[r²SCAN+rVV10] C17H10F5FeNO (P21): electron effective mass = 5.60 m0
[DFT (r2SCAN)] GaAu4MgSc2 (R-3m): R at λ = 450 nm = 45 %, R at λ = 550 nm = 55 %, R at λ = 633 nm = 64 %, R at λ = 650 nm = 66 %
[DFT (r2SCAN)] NiMgCa (Pnma): Mg quadrupolar coupling magnitude = 1.95 MHz, highest pure quadrupole resonance frequency of magnesium = 0.578 MHz, electric field gradient (EFG) Vzz at nickel nuclei = -1.20 ×10²¹ V/m², (Vxx − Vyy)/Vzz at the Ni site = 0.36, Ni quadrupolar coupling magnitude = 4.70 MHz, highest pure quadrupole resonance frequency of nickel = 2.40 MHz
[DFT (r2SCAN)] Bi2In5Mg12 (C2/m): avg. Bader charge (Mg) = 1.20 e, avg. Bader charge (In) = -2.06 e, avg. Bader charge (Bi) = -2.05 e